DFT results

r2SCAN+rVV10 run on a-SiO2 with an OH site density of 4.1 sites/nm², trimethylindium adsorbed on a full inhibitor layer of (dimethylamino)trimethylsilane (bound by SiMe3(NMe2) + H* → SiC3H9* + C2H7N; 2.8 per nm²), 1.45 nm² cell (remark: one patch of a glass that a learned potential made; the slab has a lower form) finished: shortest distance from the molecule's In to the surface's O = 3.18 Å, height of the precursor's In above the undisturbed layer's top heavy atom = -0.5 Å, net Bader charge of the adsorbed molecule = 0.02 e